First-principles data

Task: estimate the r2SCAN+rVV10 result for the band of the O-H stretch of OH bonded to Si and Zr (one mode per cell) at the reacting site before the step Zr-O-H* + Hf(NMe2)4 → Zr-O-Hf(NMe2)3* + HNMe2 (earlier: ZrCl4 binds at O-H and loses Cl as HCl, then H2O replaces the grafted group's Cl with OH, releasing HCl (three times)) on SiO2(101) (α-cristobalite, 4.9 single silanols/nm²) (in-plane cell area of 1.6 nm²).
Answer: mean internuclear distance r of the bonds taking part in the stretch 0.969 Å and Cartesian interatomic force constant along the bond 46.5 eV/Å²